With hybrid DFT (HSE06), we obtain for a brookite O$_2$Ti(010) slab (slab thickness = 4.6 Å) an ionization potential of 9.27 eV. Experiment gives O2Ti (anatase, I41/amd) an ionisation energy of 7.3 eV (valence band maximum relative to vacuum).